{"compound": "Pt2Fe3Rh2Ir", "space_group": "No. 69", "system": "with the lattice vectors of IrRh2Fe3Co2", "method": "r²SCAN", "net magnetization [μB/atom]": 1.34}
{"compound": "Ni5Fe2Nb", "space_group": "No. 139", "system": "with the lattice vectors of CrFe2Ni5", "method": "rev-vdW-DF2", "net magnetization [μB/atom]": 0.74}
{"compound": "VMgI4", "space_group": "No. 12", "system": "up-up-down spin configuration", "method": "LDA+U", "net magnetization [μB/atom]": 0.17}
{"compound": "Al3Co4Ti", "space_group": "No. 139", "system": "at 9 GPa", "method": "LDA", "net magnetization [μB/atom]": 0.00}